DFT results

Q: What does HSE give for tetragonal strontium hafnate in I4/mcm (-0.75% uniaxial strain along [110])?
A: The calculated band gap is 5.66 eV.
In the lab, unstrained SrHfO3 (cubic perovskite, Pm-3m) shows a band gap of 6.1 eV.

Q: What does DD-RSH-CAM give for trigonal strontium chloride in P-3m1?
A: The calculated band gap is 8.58 eV.
Experiment gives SrCl2 (Fm-3m) a band gap of 7.5 eV.

Q: What does DD-PBE0 give for Ga2S2Te in I41md?
A: The calculated band gap is 3.13 eV.

Q: What does M06-SX give for monoclinic beryllium zinc selenide BeZnSe2 in Cc?
A: The calculated band gap is 3.71 eV.

Q: What does HISS give for C4H6 in C2/m (-0.75% biaxial strain in the (001) plane)?
A: The calculated band gap is 6.63 eV.

Q: What does HSE give for LaSH in P-6m2 (at 6 GPa)?
A: The calculated band gap is 2.82 eV.

Task: estimate the r²SCAN result for orthorhombic rubidium gold selenide RbAuSe in Cmcm (-1% biaxial strain in the (001) plane).
Answer: calculated band gap 2.15 eV

Task: estimate the HSE03 result for Mg2TiO4 in I4/mmm.
Answer: calculated band gap 2.90 eV